DFT results

With DFT-PBEsol, we obtain for Sc₂PBr (P4/mmm, tetragonal) (at 12 GPa) a lowest optical phonon at the zone centre (negative if imaginary) of 124.0 cm⁻¹.